First-principles data

Crystal & Method & Remark & Cahill-Pohl minimum thermal conductivity at 300 K [W/(m K)] & Cahill-Pohl minimum thermal conductivity at high temperature [W/(m K)] & Longitudinal speed of sound [km/s] & Transverse speed of sound [km/s] \\
\hline
amorphous Al56Hf44 oxynitride with 45% N & r2SCAN+rVV10 & a learned potential made the glass & 1.1 & 1.3 & 5.96 & 3.17 \\
amorphous Zr$_{0.91}$La$_{0.09}$O$_{1.96}$ & r2SCAN+rVV10 & a learned potential made the glass & 1.0 & 1.2 & 5.84 & 2.95 \\
amorphous Ge11Sb10Te79 & r2SCAN+rVV10 & a learned potential made the glass; its conductivities tend to be high & 0.23 & 0.23 & 2.19 & 1.17 \\
amorphous Zr$_{0.28}$Hf$_{0.27}$La$_{0.23}$Ti$_{0.22}$O$_{1.89}$ & r2SCAN+rVV10 & a learned potential made the glass & 0.95 & 1.1 & 5.24 & 2.69 \\